Calculated properties

DFT-PBEsol gives tetragonal Cr3FeAl4 (space group P4/mmm) (remark: not the ground state) a magnetic moment of 1.06 Bohr magnetons per atom.